Computed values

* YCuOS [P4/nmm, no. 129]: r2SCAN mean Bader effective charge QB of Y 2.17 e, mean Bader effective charge QB of Cu 0.42 e, mean Bader effective charge QB of O -1.41 e, mean Bader effective charge QB of S -1.18 e
* TaNb12Sn3 [Pmmm, no. 47]: r2SCAN mean Bader effective charge QB of Ta -0.33 e, mean Bader effective charge QB of Nb 0.28 e, mean Bader effective charge QB of Sn -1.01 e